DFT results

Task: estimate the DFT-r2SCAN result for KCuZnF6 (R-3, No. 148).
Answer: volume 13.2 Å³ per atom